Calculated properties

RPBE on rescaled r2SCAN geometries gives He_i migration in tungsten monocarbide (WC) (P-6m2) (remark: not checked against measurements) a migration barrier for 3D diffusion without ZPE correction of 1.75 eV and a 3D diffusion barrier with r2SCAN zero-point correction of 1.74 eV.